crystal, symmetry, system, theory, remark, result
PbGeC2, "P-4m2, No. 115", +2% uniaxial strain along [110], PBE+D3, -, "total energy per atom referenced to zero strain 3.265 meV atom⁻¹; uniaxial stress (+ tensile, − compressive) 3.531 GPa"
Sc2AsPO8, "I-4m2, No. 119", +2% uniaxial strain along [100], SevenNet-0+D3(BJ) (machine-learned potential), -, "total energy per atom referenced to zero strain 2.793 meV atom⁻¹; uniaxial stress (+ tensile, − compressive) 3.890 GPa"
calcium carbonate (CaCO3), "Pnma, No. 62", +1.6% biaxial strain in the (001) plane, PBE, -, total energy per atom referenced to zero strain 1.550 meV atom⁻¹; mean in-plane normal stress in the tension-positive convention 1.308 GPa
HfZrGe2O8, "I-4, No. 82", -1.5% uniaxial strain along [110], PBE, -, "total energy per atom referenced to zero strain 2.081 meV atom⁻¹; uniaxial stress (+ tensile, − compressive) -3.985 GPa"
CdHg2SeTe2, "P3m1, No. 156", +1.8% shear strain between [1-100] and [11-20], PBE, -, total energy per atom referenced to zero strain 0.415 meV atom⁻¹; shearing stress (τ) 0.242 GPa
In2GaAlN4, "P21, No. 4", +3% shear strain between [100] and [010], PET-MAD-S 1.6 (machine-learned potential), -, total energy per atom referenced to zero strain 2.508 meV atom⁻¹; shearing stress (τ) 2.113 GPa
PbSnSTe, "Pmm2, No. 25", +1.5% biaxial strain in the (001) plane, r²SCAN, -, total energy per atom referenced to zero strain 3.407 meV atom⁻¹; mean in-plane normal stress in the tension-positive convention 1.158 GPa
Pb3GeSSe2Te, -, "2D sheet, -0.75% uniaxial strain along a shortest lattice vector", PET-MAD-S 1.6 (machine-learned potential), -, "total energy per atom referenced to zero strain 0.247 meV atom⁻¹; σ_2D (uniaxial, tensile positive) -0.192 N/m"
Bi2ScIn3Sb2Te12, -, "2D sheet, +1.5% biaxial strain in its plane", PBE, -, total energy per atom referenced to zero strain 2.944 meV atom⁻¹; mean normal membrane stress (tension positive) 0.952 N/m
Mg2OsH6, Fm-3m, "+2% biaxial strain in the (111) plane, other dimensions held", SevenNet-0 (machine-learned potential), -, total energy per atom referenced to zero strain 4.302 meV atom⁻¹; mean in-plane normal stress in the tension-positive convention 3.886 GPa
NiAl7, C2/m, -0.75% biaxial strain in the (001) plane, MACE-MPA-0 (machine-learned potential), -, total energy per atom referenced to zero strain 0.611 meV atom⁻¹; mean in-plane normal stress in the tension-positive convention -0.861 GPa
Co4GeSi3, "R3, No. 146", -2.4% biaxial strain in the (10-10) plane, PBEsol, -, total energy per atom referenced to zero strain 17.71 meV atom⁻¹; mean in-plane normal stress in the tension-positive convention -10.92 GPa
In2Al2N3As, "Cm, No. 8", -2.4% uniaxial strain along [010], PBEsol, -, "total energy per atom referenced to zero strain 3.655 meV atom⁻¹; uniaxial stress (+ tensile, − compressive) -3.075 GPa"
TiNbCo6, "P4/mmm, No. 123", +1% uniaxial strain along [001], SevenNet-0 (machine-learned potential), -, "total energy per atom referenced to zero strain 0.336 meV atom⁻¹; uniaxial stress (+ tensile, − compressive) 0.869 GPa"
MnCo3, "P4/mmm, No. 123", -1% biaxial strain in the (001) plane, MACE-MPA-0 (machine-learned potential), -, total energy per atom referenced to zero strain 0.853 meV atom⁻¹; mean in-plane normal stress in the tension-positive convention -1.116 GPa
ScInO3, "R3c, No. 161", "+2% biaxial strain in the (0001) plane, other dimensions held", PBEsol, -, total energy per atom referenced to zero strain 12.54 meV atom⁻¹; mean in-plane normal stress in the tension-positive convention 8.188 GPa
NaNO2, Imm2, "+2% uniaxial strain along [010], other dimensions held", PBE+D3, -, "total energy per atom referenced to zero strain 0.809 meV atom⁻¹; uniaxial stress (+ tensile, − compressive) 1.278 GPa"
FePb2TaO6, Fm-3m, "+2% biaxial strain in the (111) plane, other dimensions held", PET-OMat-S (machine-learned potential), -, total energy per atom referenced to zero strain 4.604 meV atom⁻¹; mean in-plane normal stress in the tension-positive convention 2.620 GPa
cubic CsO4Cl, F-43m, +0.8% biaxial strain in the (001) plane, PBE, -, total energy per atom referenced to zero strain -0.103 meV atom⁻¹; mean in-plane normal stress in the tension-positive convention 0.170 GPa
Cd2SeTe, "R3m, No. 160", -2.4% biaxial strain in the (0001) plane, PBEsol, doubtful, total energy per atom referenced to zero strain 9.384 meV atom⁻¹
FeCoB2, "I-4m2, No. 119", +2% uniaxial strain along [100], MACE-MPA-0 (machine-learned potential), -, "total energy per atom referenced to zero strain 1.992 meV atom⁻¹; uniaxial stress (+ tensile, − compressive) 4.092 GPa"
Zr4Mo5Fe3, "C2/m, No. 12", "+2% uniaxial strain along [010], other dimensions held", PET-OMat-S (machine-learned potential), -, "total energy per atom referenced to zero strain 4.957 meV atom⁻¹; uniaxial stress (+ tensile, − compressive) 4.708 GPa"
Mg2Zn3O5, "Cm, No. 8", -0.5% biaxial strain in the (001) plane, SevenNet-0 (machine-learned potential), -, total energy per atom referenced to zero strain 0.267 meV atom⁻¹; mean in-plane normal stress in the tension-positive convention -0.696 GPa
In4TeSe2S, Fmm2, -3% biaxial strain in the (001) plane, PBEsol, -, total energy per atom referenced to zero strain 10.89 meV atom⁻¹; mean in-plane normal stress in the tension-positive convention -2.269 GPa